(111) surface of germanium with every outermost atom terminated by a single hydrogen atom, etch step (*Ge)GeF3 → *GeF + GeF2(g) (GeF2 leaving; once the site has reacted with 2 HF), computational cell spanning 1.25 nm² in the surface plane by HSE06-D3(BJ)//r2SCAN+rVV10 (remark: its k-points omit Γ, so the gap may be too wide) -> calculated energy gap Eg of the thin slab with its surface states prior to the reaction 1.85 eV, vacuum-aligned HOMO level of the starting slab -5.63 eV, LUMO level of the slab before the etch step (E_vac = 0) -3.78 eV, calculated electronic band gap of the thin slab in the transition structure, with surface states included 0.78 eV